DFT (PBEsol) predicts that a (110)-oriented surface of tetragonal Sc₅Pt₄Ga (P4/mmm) (9.3 Å thick film) has a work function Φ of 3.79 eV.

MGGAC predicts that a (100) film of AuAg4In (about 13 Å thick (on the ordered crystal's own axes), with Pd for the outermost Ag) has a work function Φ of 4.66 eV.

DFT (PBEsol) predicts that the (001) surface of AgAl (Fd-3m) (4.0 Å film) (remark: doubtful: the k-mesh, or the interpolation on it, may be too coarse) has a work function Φ of 4.25 eV.

BEEF-vdW gives the (010) surface of Hf3BSe3 (P21/m) (8.9 Å film) a work function Φ of 4.95 eV.

HSE06 hybrid DFT predicts that a (001) slab of Pd₈Al (around 8 Å in thickness) has a work function Φ of 4.97 eV.

HSE12s predicts that the (10-11) surface of AlB2-type TiB2 (P6/mmm) (10.1 Å film) has a work function Φ of 4.54 eV. When TiB2 (P6/mmm) is measured, the work function is 3.95 eV (Richardson constant 35 A/cm2/K2, thermionic emission).

DFT (PBEsol) gives a (110) slab of WRh₈ (around 11 Å thick, {100} surface in the parent cubic setting) a work function Φ of 4.97 eV.

DFT (PBEsol) predicts that the (100) surface of SrAg2Bi2 (P4/nmm) (7.1 Å film) has a work function Φ of 4.07 eV.

r2SCAN meta-GGA gives a (112̄0)-oriented surface of rhombohedral SrRhZnIn (R3m) (6.6 Å thick film) a work function Φ of 3.40 eV.

vdW-DF3-opt2 predicts that a 2D form of monoclinic PdTaF₆ (C2/m) (2L) has a work function Φ of 6.36 eV.

r2SCAN meta-GGA gives a (112̄0) slab of MnFe₂Co (approximately 7 Å thick, with Pd on the outermost Mn sites) (remark: doubtful) a work function Φ of 4.20 eV.

HSE06 hybrid DFT predicts that a (010)-oriented surface of monoclinic Y₅TiN₆ (C2/m) (5.0 Å thick film) (remark: doubtful) has a work function Φ of 2.22 eV.